First-principles data

At the r2SCAN on HSE06 geometries level, a pair made of carbon replacing oxygen and carbon replacing oxygen in baddeleyite (ZrO2) (charge +1, spin 1/2, on the O site with 3 Zr at a mean 2.09 Å and the O site with 3 Zr at a mean 2.09 Å, about C1 symmetry, nucleus: Zr with 6 O at 2.06 to 2.22 Å and 1 C at 2.38 Å, 2.38 Å from the atom with the most spin) (remark: hardly checked against measurements for such a metal; the orbital term is left out, and may be large; the isotropic part lacks core polarization; in a test radical the isotropic part was over 25% off the all-electron value) shows an axial hyperfine parameter b of ⁹¹Zr (defined by A∥ = a + 2b) of -2.59 MHz.